Calculated properties

ordered Hg$_{0.25}$Zn$_{0.75}$Se (space group P$\bar{4}$3m, #215) by HSE06 with spin-orbit coupling where it matters, averaged at 300 K, over all directions => ⟨m$_{h}$*⟩ (HSE06) 0.70 m₀